NbS2 [R-3m, No. 166], two-dimensional structure, 3-layer | DFT (LDA) | work function: 5.62 eV
GeSb2Te4 [R-3m, No. 166], neutral missing Te atom (next to 3 Sb and 3 Te), 28 atoms per supercell | DFT (PBEsol) | density of states within about 0.4 eV of the Fermi level: 0.519 states/eV per atom
AgFeMo2O8 [P2, No. 3], neutral missing O atom (site 1 of 4), 24 atoms per supercell | LDA+U (remark: not the ground state; doubtful) | computed widest gap near the Fermi level: 0.629 eV
zinc-blende AlSb, (110) facet, film 13.2 angstroms in thickness | HSE06@PBE | ionization energy: 5.13 eV; vs observed: ionisation energy 5.22 eV (single crystal, (110) face, 2e+17 carriers per cm³, 300 K, p-type, photoemission threshold)
Ga3Al2As4Sb [R3m] | revPBE (remark: doubtful: it includes the strain energy of another functional's geometry) | energy of formation: -0.34 eV/atom
MnVO4 [Cmmm], Ti substituting for V, 25% Ti | PBE+U | net spin moment of the cell: 15 μB | largest spin moment on one atom: 3.155 μB
Pt3ZnNi2 [C2/m, No. 12] | DFT (PBE) | density: 15.41 g/cm³ | mean distance to the nearest neighbour: 2.630 Å | lattice constant a: 8.223 Å | lattice constant b: 3.895 Å | lattice constant c: 5.334 Å | β of the conventional cell: 104.4 °
In3Ga2P4As [R3m] | SevenNet-l3i5 (machine-learned potential) | volume: 24.8 Å³/atom
B2NP [R3m, No. 160], neutral B self-interstitial, 28 atoms per supercell | DFT (PBEsol) | largest shift of a host atom: 0.732 Å
Na4Br3Cl [Pm-3m, No. 221] | PBEsol+D3(BJ) | volume: 23.8 Å³/atom
Zn2AsI [P3m1, No. 156] | DFT (PBEsol) | shear modulus (Hill average): 12.51 GPa | Young's modulus (Hill average): 33.04 GPa | elastic constant C11: 85.12 GPa | elastic constant C12: 38.59 GPa | elastic constant C13: 8.40 GPa
filled skutterudite LaFe4Sb12, substitutional Co impurity at the Fe site, 25% Co doping | DFT (PBEsol) (remark: doubtful: the average over energy may be far from the value at the Fermi level itself, and can even change the other way) | density of states within about 0.4 eV of the Fermi level: 0.157 states/eV per atom
theta-Al2Cu [I4/mcm], (100) surface, 12.2 Å film | DFT (PBE) | surface energy: 1.33 J/m2
GaIn2P2As [Cm, No. 8] | MACE-MPA-0 (machine-learned potential) | transverse speed of sound in a polycrystal: 2.474 km/s | elastic Debye temperature: 279.4 K
Cd4SeS2Te [Pmm2, No. 25] | DFT (PBEsol) | transverse speed of sound in a polycrystal: 1.715 km/s | elastic Debye temperature: 190.5 K
CrCTe [Pmn21, No. 31] | PBE+rVV10L | density of states within about 0.4 eV of the Fermi level: 0.410 states/eV per atom | spin polarisation near the Fermi level: 48.76 % | largest spin moment on one atom: 2.383 μB
monoclinic GaAlO3, substitutional Cl impurity at the O site (next to 3 Al and 1 Ga), 5.56% Cl doping | DFT (PBEsol) | lattice constant a: 12.45 Å | lattice constant b: 2.987 Å | lattice constant c: 5.859 Å | mean distance from the doped site to its 4 nearest neighbours: 2.430 Å | change in volume per atom: 6.302 %
BSb [F-43m] | DFT (LDA) | lattice constant a: 5.183 Å | density: 6.324 g/cm³ | mean distance to the nearest neighbour: 2.244 Å | mean distance from Sb to its 4 nearest neighbours: 2.244 Å
nitratine (NaNO3) [R-3c, No. 167], substitutional Hg impurity at the Na site, 1 out of 8 | PET-OMat-S (machine-learned potential) | substitution energy: 4.15 eV
TiMo [Cmmm, No. 65], (100) facet, film 7.9 angstroms in thickness | DFT (PBE) | work function: 3.62 eV
tetragonal Pt2Si, (101) facet, film 9.8 angstroms in thickness | MACE-MPA-0 (machine-learned potential) (remark: doubtful) | surface energy: 1.39 J/m2
CaMgSi [Pnma, No. 62] | DFT (PBEsol) | energy of formation: -0.47 eV/atom
Sn2Si3C4Ge [Cm, No. 8], neutral Kr interstitial, 30-atom supercell, referenced to the pure elements | PET-OMat-S (machine-learned potential) | defect formation energy: 6.03 eV
PtPdSe2S2 [P21/c] | rev-vdW-DF2 | lattice constant a: 5.726 Å | lattice constant b: 7.911 Å | lattice constant c: 5.586 Å
Zn2Cd2SSeTe2 [Pmm2, No. 25] | r²SCAN+rVV10 (remark: doubtful: it includes the strain energy of another functional's geometry) | energy of mixing from Cd4SSeTe2 and Zn4SSeTe2 in the Pmm2 structure: 13.76 meV/atom
CdBr2, substitutional In impurity at the Cd site in a sheet, 1 out of 12 | DFT (r2SCAN) | ionization energy: 5.33 eV
Ag2ClBr [R-3m, No. 166], (11-20) facet, film 3.9 angstroms in thickness | PBE+D3(BJ) | ionization energy: 6.09 eV
GaLuO3 [R3, No. 146] | DFT (PBEsol) | lattice constant a: 5.419 Å | lattice constant c: 14.01 Å | density: 8.184 g/cm³ | mean distance to the nearest neighbour: 2.013 Å | mean distance from Lu to its 6 nearest neighbours: 2.224 Å; vs observed: GaLuO3 (phase not stated): density 8.8 g/cm³
TiAl2 [Cmmm], (010) surface, 18.1 Å film | RPBE | computed band gap: 0.00 eV
RhCo [R-3m, No. 166] | DFT (PBEsol) | density of states within about 0.2 eV of the Fermi level: 1.521 states/eV per atom | mean Fermi velocity: 3.618 10⁵ m/s | spin polarisation near the Fermi level: -15.92 % | largest spin moment on one atom: 1.713 μB
HfPd2 [I4/mmm], under +2.4% of biaxial strain in the (001) plane | DFT (PBE) | lattice constant a: 3.510 Å | lattice constant c: 8.575 Å; vs observed: unstrained HfPd2 (MoSi2 type, I4/mmm): a = 3.399, c = 8.658 Å
rock-salt InN [Fm-3m, No. 225] | DFT (LDA) (remark: doubtful) | density of states within about 0.4 eV of the Fermi level: 0.041 states/eV per atom